{"compound": "intermetallic ZnIn", "space_group": "#12", "method": "GGA-PBEsol", "remark": "doubtful", "mean Fermi velocity ⟨v_F⟩ [10⁵ m/s]": 13.60}